Formula; Case; Functional; Remark; ¹⁷O quadrupolar coupling constant C_Q [MHz]
a-InGaZnO4 at a low density of 4.75 g/cm³; "O atom (bonded to 1 In, 1 Ga and 1 Zn; 2.73 Å from the defect) at interstitial H (charge +1; as a hydroxyl; nearest metals In at 2.6 Å, In at 2.6 Å, Zn at 2.8 Å, In at 2.8 Å and Zn at 3.0 Å)"; LAK on r²SCAN geometries; "such values missed their lab check; a learned potential made the glass; the sign means little, as η is near 1"; -4.05